Simulation summary

| crystal | symmetry | functional | result |
|---|---|---|---|
| HfCaRb2O4(001) slab | Pbcm, no. 57 | band alignment in G0W0 (on r2SCAN's bands) | IP (G0W0, most stable surface) 2.81 eV; E_vac − E_CBM (G_0W_0) -3.68 eV |
| calcite-type ZnCO3(10-14) slab | - | band alignment in G0W0 (on r2SCAN's bands) | IP (G0W0, most stable surface) 9.07 eV; EA (G0W0, most stable surface) 2.11 eV |